Computed values

Within HSE, Hf3Se7SnTe [P3m1, no. 156] (remark: doubtful: the average over energy may be far from the value at the Fermi level itself, and can even change the other way) is found to have a mean density of states in a window of roughly ±0.4 eV centred on EF of 0.094 states/eV per atom.
NiO4Pb3 [R-3c, no. 167] was studied in GGA-PBEsol, where its largest on-site spin moment equals 1.259 μ_B.
CrN6Zr5 [C2/m, no. 12] was studied in SevenNet-0 (machine-learned potential) (remark: not the ground state), where its lowest zone-center optical phonon frequency (negative if imaginary) equals 75.29 1/cm.
Within PBE0, BeHg3Te5Zn [Pm, no. 6] is found to have a calculated E_gap of 1.4 eV.
BeCd3S10Zn6 [Pm, no. 6] was studied in PET-MAD-S 1.6+D3(BJ) (machine-learned potential), where its lowest zone-center optical phonon frequency (negative if imaginary) equals 33.26 1/cm.
Within r²SCAN, Al4GaSiY2 [Amm2, no. 38] is found to have a unit-cell parameter a of 4.553 Å, a b lattice parameter of 6.110 Å, a lattice parameter c of 10.93 Å, a theoretical density of 4.189 g/cm3, an average nearest-neighbor distance of 2.743 Å and a min. Al–1NN distance of 2.593 Å.
Within MACE-MPA-0 (machine-learned potential), C6Si2V3W [P3m1, no. 156] is found to have a V/N of 11 Å³/atom.
Within r²SCAN, CuNiPdPt [F-43m, no. 216] is found to have a calculated E_gap of 0.0 eV.
Within mBEEF, Pb2SSn4Te5 [P3m1, no. 156] (+1.5% uniaxial strain along [11-20]) (remark: doubtful: the cells may differ in a second way, such as a distortion that only some of them made, so their differences needn't come from the stated change) is found to have a calculated E_gap of 0.4 eV.
Within EAM (force field), Fe2Ni [P-3m1, no. 164] (-2% biaxial strain in the (11-20) plane) is found to have a strain energy per atom of 10.75 meV atom⁻¹ and a ⟨σ∥⟩ (tension positive) of -8.177 GPa.
Within PET-OMAD-S (machine-learned potential), HfZr2Pt4Sb4 [I-42m] is found to have a lowest zone-center optical phonon frequency (negative if imaginary) of 75.72 1/cm.
Ag3AuTi3 [Cmmm, no. 65] (-0.8% biaxial strain in the (010) plane) was studied in GGA-PBEsol, where its distance from Au to its farthest first-shell neighbor equals 3.288 Å and its strain component in the direction normal to (010) equals 0.959 %.